Br-terminated Si-face 3C-SiC(111) | LDA | grafting energy: -0.00783 eV per site
Cl/H/I-terminated Si(111) surface (1/3 coverage each) at a strain of −2.5% | DFT-PBEsol | grafting energy: -0.450 eV per site